Computed values

Compound  Space group  Case  Method  Remark  Result
rutile TiO₂  P4₂/mnm  H interstitial defect complexed with a H interstitial defect, charge +1, spin 1/2, about C1 symmetry, nucleus: Ti with 6 O at 1.99 to 2.04 Å, with the most spin  PBEsol on HSE06 geometries  this charge is never the stable one  net spin on the atom (in its Voronoi cell) 0.375 electrons
3C-SiC  -  O atom occupying a C lattice site complexed with a C monovacancy, 3C polytype, charge +1, spin 1/2, about Cs symmetry, nucleus: Si with 2 C at 2.02 Å and 3 Si at 2.35 to 2.63 Å, 2.63 Å from the atom with the most spin  PBEsol on HSE06 geometries  -  net spin on the atom (in its Voronoi cell) 0.108 electrons
c-Si  -  Cr interstitial defect, charge +1, spin 5/2, about Td symmetry, nucleus: Si with 4 Si at 2.35 to 2.36 Å, 5.95 Å from the atom with the most spin, mean of 12 alike  r2SCAN on HSE06 geometries  -  net spin on the atom (in its Voronoi cell) 0.007 electrons
zinc-blende SiGe  F4̄3m  native Si interstitial, an ordered alloy, charge +1, spin 1/2, about C1 symmetry, nucleus: Si with 4 Si at 2.34 to 2.41 Å and 1 Ge at 2.74 Å, part of the defect, 2.41 Å from the atom with the most spin  DD-PBE0 on HSE06 geometries  this charge is never the stable one; sensitive to the k-mesh  net spin on the atom (in its Voronoi cell) 0.013 electrons
monoclinic InGaZnO₄  P2/m  F atom occupying an O lattice site complexed with a F interstitial defect, Ga and Zn ordered in rows, charge +1, spin 1/2, on the O site with 2 Ga and 2 Zn at a mean 1.99 Å, about C1 symmetry, nucleus: Ga with 5 O at 1.89 to 2.09 Å, 3.5 Å from the atom with the most spin  PBEsol on HSE06 geometries  -  net spin on the atom (in its Voronoi cell) 0.000 electrons
β-Si3N4  P63/m  O on N's site, charge -2, spin 1/2, on the N site with 3 Si at a mean 1.74 Å, about C1 symmetry, nucleus: Si with 1 O at 1.65 Å and 3 N at 1.75 to 1.82 Å, with the most spin  DD-PBE0 on HSE06 geometries  this charge is never the stable one  net spin on the atom (in its Voronoi cell) 0.264 electrons
hafnon (HfSiO₄)  -  antisite Si on the Hf sublattice, charge +2, spin 1, about C1 symmetry, nucleus: Hf with 8 O at 2.05 to 2.56 Å, 4.07 Å from the atom with the most spin  DD-PBE0 on HSE06 geometries  a lower, rearranged state exists  net spin on the atom (in its Voronoi cell) -0.011 electrons
cubic GaAs  -  C interstitial defect, charge 0, spin 1, about Cs symmetry, nucleus: Ga with 4 As at 2.41 to 2.44 Å, 3.52 Å from the atom with the most spin, mean of 2 alike  DD-PBE0 on HSE06 geometries  -  net spin on the atom (in its Voronoi cell) 0.047 electrons
α-quartz SiO2  P3221  interstitial F next to interstitial H, charge -1, spin 1/2, about C1 symmetry, nucleus: Si with 4 O at 1.66 to 1.72 Å and 1 F at 1.70 Å, 2.18 Å from the atom with the most spin  DD-PBE0 on HSE06 geometries  this charge is never the stable one  net spin on the atom (in its Voronoi cell) 0.002 electrons
monoclinic HfO2  P21/c  Co on Hf's site, charge -2, spin 3/2, about C1 symmetry, nucleus: Co with 6 O at 2.06 to 2.29 Å, part of the defect and with the most spin  hybrid DFT (HSE06)  -  net spin on the atom (in its Voronoi cell) 2.767 electrons; net s spin on the atom (in its PAW sphere) 0.007 electrons; net p spin on the atom (in its PAW sphere) 0.011 electrons; net d spin on the atom (in its PAW sphere) 2.736 electrons
rutile SnO2  P42/mnm  N on O's site, charge +3, spin 1, about C1 symmetry, nucleus: Sn with 5 O at 1.97 to 2.07 Å, 2.56 Å from the atom with the most spin  hybrid DFT (HSE06)  this charge is never the stable one  net spin on the atom (in its Voronoi cell) 0.008 electrons; net s spin on the atom (in its PAW sphere) -0.003 electrons; net p spin on the atom (in its PAW sphere) -0.001 electrons; net d spin on the atom (in its PAW sphere) 0.009 electrons; net f spin on the atom (in its PAW sphere) 0.002 electrons
HfZrO4  Pc  N on O's site, polar orthorhombic phase, Hf and Zr in alternate (001) planes, charge +2, spin 1/2, on the O site with 2 Hf and 1 Zr at a mean 2.11 Å, about C1 symmetry, nucleus: Hf with 6 O at 1.99 to 2.29 Å and 1 N at 2.10 Å, 2.1 Å from the atom with the most spin  r2SCAN on HSE06 geometries  -  net spin on the atom (in its Voronoi cell) -0.001 electrons
Si2N2O  Cmc21  N on O's site next to a vacancy of O, charge 0, spin 1/2, about Cs symmetry, nucleus: Si with 3 N at 1.75 to 1.77 Å, 3.02 Å from the atom with the most spin, mean of 2 alike  DD-PBE0 on HSE06 geometries  -  net spin on the atom (in its Voronoi cell) -0.002 electrons
monoclinic ZrO₂  -  O monovacancy complexed with a Zr monovacancy, charge -3, spin 1/2, on the O site with 3 Zr at a mean 2.09 Å, about C1 symmetry, nucleus: Zr with 6 O at 2.05 to 2.27 Å, 3.43 Å from the atom with the most spin  hybrid DFT (HSE06)  -  net spin on the atom (in its Voronoi cell) 0.286 electrons; net s spin on the atom (in its PAW sphere) 0.026 electrons; net p spin on the atom (in its PAW sphere) 0.006 electrons; net d spin on the atom (in its PAW sphere) 0.129 electrons; net f spin on the atom (in its PAW sphere) 0.001 electrons
hexagonal La₂O₃  -  O monovacancy complexed with a H interstitial defect, charge -2, spin 3/2, on the O site with 4 La at a mean 2.39 Å, about C3v symmetry, nucleus: La with 7 O at 2.35 to 2.86 Å and 1 H at 2.44 Å, 6.07 Å from the atom with the most spin  PBEsol on HSE06 geometries  the ground state is unsure  net spin on the atom (in its Voronoi cell) 0.021 electrons
zinc-blende GaP  -  native P interstitial, charge 0, spin 1/2, about Cs symmetry, nucleus: P with 1 P at 2.10 Å and 1 Ga at 2.24 Å, part of the defect and with the most spin  DD-PBE0 on HSE06 geometries  -  net spin on the atom (in its Voronoi cell) 0.516 electrons
zincite (ZnO)  -  Cu atom occupying a Zn lattice site complexed with an O monovacancy, charge +2, spin 1/2, about Cs symmetry, nucleus: Cu with 3 O at 1.85 to 1.89 Å, part of the defect and with the most spin  hybrid DFT (HSE06)  -  net spin on the atom (in its Voronoi cell) 0.732 electrons; net s spin on the atom (in its PAW sphere) 0.006 electrons; net p spin on the atom (in its PAW sphere) 0.010 electrons; net d spin on the atom (in its PAW sphere) 0.713 electrons